Computed values

Task: estimate the one-shot HSE06 on r2SCAN+rVV10 orbitals and geometries result for a free-standing (100) slab of polar orthorhombic (Pca21) Hf$_{0.5}$Zr$_{0.5}$O$_{2}$ with 6 cation layers (c as polar axis, alternating Hf and Zr planes, 1×2 cell, no passivation, 2 Sc for Hf with 1 O vacancy per cell of 51 Å², dopants in the sub-surface cation layer at the face lower in vacuum level before doping) (remark: not checked against measurements; the doped film is only metastable).
Answer: solution energy (taking up bixbyite Sc2O3 and giving off monoclinic HfO2) 0.476 eV per Sc